Within r²SCAN+rVV10, BaSnN2 (space group Cmce) is found to have a volume of 19 Å³ per atom.
Hf₁₅MoGe₁₆ (space group Cm) was studied in r2SCAN meta-GGA, where its volume equals 18 Å³ per atom.
Y₇Cu₁₆Sc₈AsTe₃₂ (space group Cm) was studied in HSEsol, where its volume equals 26 Å³ per atom.
Within r2SCAN meta-GGA, thulium aluminum garnet (Tm₃Al₅O₁₂) is found to have a volume of 11 Å³ per atom.
HfZr₂N₃ (space group I4/mmm) was studied in r²SCAN+rVV10, where its volume equals 12 Å³ per atom.
Within r2SCAN meta-GGA, CsRb₂SeF (space group Pna2₁) is found to have a volume of 34 Å³ per atom.
Within r2SCAN meta-GGA, Ru₂ZnSi (space group Fm3̄m) is found to have a volume of 13 Å³ per atom.
Within r2SCAN meta-GGA, ordered SrGe₀.₂₅Si₀.₇₅O₄H₂ (space group P1) is found to have a volume of 11 Å³ per atom.
Within r2SCAN meta-GGA, ZnV₇O₁₆ (space group Pm) is found to have a volume of 11 Å³ per atom.
CrTi16V7O40 (space group P1) was studied in r²SCAN+U, where its volume equals 11 Å³ per atom.
Within r²SCAN+rVV10, CsBa₂PCl₂ (space group P6₃/mmc) is found to have a volume of 37 Å³ per atom.
Within r2SCAN meta-GGA, NiCu₁₂Ga₃ (space group P6₃/mmc) is found to have a volume of 12 Å³ per atom.
Within r2SCAN meta-GGA, Al₂SnSi₂O₈ (space group P3̄) is found to have a volume of 14 Å³ per atom.
Ta₉S (space group P4/mmm) was studied in r²SCAN+D4, where its volume equals 17 Å³ per atom.
Within HSE06 hybrid DFT, Sr₃Al₂Hf₂SiO₁₂ (space group I4₁/acd) is found to have a volume of 13 Å³ per atom.
Within r2SCAN meta-GGA, Na₄BeGaGe₄O₁₂(OH) (space group P1) is found to have a volume of 14 Å³ per atom.
Sr₄MgSiTe₂Se (space group P6₃/mmc) was studied in r²SCANh, where its volume equals 33 Å³ per atom.
Within r²SCAN+rVV10, TlBiSn₆Te₈ (space group Fm3̄m) is found to have a volume of 32 Å³ per atom.
Li4Sr4Sb3As (space group P63/mmc) was studied in r2SCAN meta-GGA, where its volume equals 27 Å³ per atom.
ordered Ba₀.₂₅Ca₁.₇₅N (space group P2₁/m) was studied in DFT-LDA, where its volume equals 22 Å³ per atom.
AgCdAsS₃ (space group P4₃22) was studied in r2SCAN meta-GGA, where its volume equals 21 Å³ per atom.
Within r²SCAN+U, CuVO₄ (space group C2/c) is found to have a volume of 15 Å³ per atom.
ScZrFe2GeSi (space group Pmma) was studied in r2SCAN meta-GGA, where its volume equals 16 Å³ per atom.
CuNi₁₄CoTh₁₆N₃₂ (space group I4/m) was studied in r2SCAN meta-GGA, where its volume equals 13 Å³ per atom.